r2SCAN predicts that PtSn₂ (P2₁/c, no. 14) has a real part of the dielectric constant at a wavelength of 633 nm of 2.4 and an imaginary part of the dielectric function at 633 nm of 16.
r2SCAN+rVV10 gives Ta₂WTe₆ (C2/m, no. 12) a real part of the dielectric constant at a wavelength of 633 nm of 13 and an imaginary part of the dielectric function at 633 nm of 9.5.
r2SCAN gives YPdIn (P-62m) a real part of the dielectric constant at a wavelength of 633 nm of 1.1 and an imaginary part of the dielectric function at 633 nm of 15.
r2SCAN predicts that CoNi₂Zn (Cmmm, no. 65) has a real part of the dielectric constant at a wavelength of 633 nm of -9.7 and an imaginary part of the dielectric function at 633 nm of 21.
r2SCAN gives Pd₁₂Ga₃Sn (P4/mmm, no. 123) a real part of the dielectric constant at a wavelength of 633 nm of -7.7 and an imaginary part of the dielectric function at 633 nm of 35.
r2SCAN gives Hf₅Ru₄Ir (P4/mmm, no. 123) a real part of the dielectric constant at a wavelength of 633 nm of 3.6 and an imaginary part of the dielectric function at 633 nm of 20.
r2SCAN gives Hf4SiC2P (P-6m2) a real part of the dielectric constant at a wavelength of 633 nm of -3.5 and an imaginary part of the dielectric function at 633 nm of 23.
r2SCAN predicts that L12-ordered CuAu₃ has a real part of the dielectric constant at a wavelength of 633 nm of -9.4 and an imaginary part of the dielectric function at 633 nm of 5.5.
r2SCAN gives Ca₄PdZn (P4/mmm, no. 123) a real part of the dielectric constant at a wavelength of 633 nm of -9.3 and an imaginary part of the dielectric function at 633 nm of 6.7.
r2SCAN predicts that TiAu₉ (C2/m, no. 12) has a real part of the dielectric constant at a wavelength of 633 nm of -16 and an imaginary part of the dielectric function at 633 nm of 32.
r2SCAN predicts that Ca3ZnGe3 (C2/m) has a real part of the dielectric constant at a wavelength of 633 nm of 18 and an imaginary part of the dielectric function at 633 nm of 16.
r2SCAN predicts that La4RuSn2 (C2/m) has a real part of the dielectric constant at a wavelength of 633 nm of 4.2 and an imaginary part of the dielectric function at 633 nm of 19.
r2SCAN predicts that LaCu₂Zn₄ (I4/mmm, no. 139) has a real part of the dielectric constant at a wavelength of 633 nm of -4.8 and an imaginary part of the dielectric function at 633 nm of 23.
r2SCAN gives AuSc₄Se₂S (P2/m, no. 10) a real part of the dielectric constant at a wavelength of 633 nm of -0.18 and an imaginary part of the dielectric function at 633 nm of 12.
r2SCAN gives Sc2PdIn (P4/mmm) a real part of the dielectric constant at a wavelength of 633 nm of -0.96 and an imaginary part of the dielectric function at 633 nm of 14.
r2SCAN predicts that BaCuSn2S4 (Cmcm) has a real part of the dielectric constant at a wavelength of 633 nm of 8.8 and an imaginary part of the dielectric function at 633 nm of 2.9.
r2SCAN predicts that Mg₂Ni₂Al (C2/c, no. 15) has a real part of the dielectric constant at a wavelength of 633 nm of -7.2 and an imaginary part of the dielectric function at 633 nm of 17.
r2SCAN predicts that WCrCoIr (Pmmm, no. 47) has a real part of the dielectric constant at a wavelength of 633 nm of 8.4 and an imaginary part of the dielectric function at 633 nm of 43.
r2SCAN gives Ca₂Rh₃P₃ (Pmmn, no. 59) a real part of the dielectric constant at a wavelength of 633 nm of 1.0 and an imaginary part of the dielectric function at 633 nm of 17.
r2SCAN gives WPt₉Al₂ (P4/mmm, no. 123) a real part of the dielectric constant at a wavelength of 633 nm of 12 and an imaginary part of the dielectric function at 633 nm of 39.
r2SCAN gives MgRhPd2B (P4/mmm) a real part of the dielectric constant at a wavelength of 633 nm of -0.88 and an imaginary part of the dielectric function at 633 nm of 36.
r2SCAN predicts that Zr8CO3 (C2/m) has a real part of the dielectric constant at a wavelength of 633 nm of 2.7 and an imaginary part of the dielectric function at 633 nm of 17.
r2SCAN gives IrPtAl₂ (P4/mmm, no. 123) a real part of the dielectric constant at a wavelength of 633 nm of -3.4 and an imaginary part of the dielectric function at 633 nm of 11.
r2SCAN predicts that La₈Al₂Sn (Immm, no. 71) has a real part of the dielectric constant at a wavelength of 633 nm of -8.6 and an imaginary part of the dielectric function at 633 nm of 21.